Calculated properties

Ag2GaAlO4 [I-4] by PET-OMat-S+D3(BJ) (machine-learned potential) (remark: doubtful: the cell is unstable against strain in DFT) → modulus of rigidity (Hill average) 25.86 GPa, Young's modulus E in the Hill approximation 71.97 GPa, elastic tensor component C11 154.7 GPa, elastic tensor component C12 103.2 GPa, elastic tensor component C13 97.72 GPa, elastic tensor component C33 112.6 GPa